| Crystal | Functional | Remark | Mo-O bond length in the transition state (breaking bond) [angstrom] | Imaginary frequency of the transition state (magnitude, rigid slab) [cm-1] | net atomic Bader charges summed over the adsorbate in the transition state [e] | ZPVE correction to the forward barrier height [eV] |
|---|---|---|---|---|---|---|
| Mo(C6H6)(CO)* dissociation into Mo(C6H6)* and CO* on Mo(110) | rev-vdW-DF2 | an earlier saddle may be higher | 2.97 | 67 | -1.71 | -0.01 |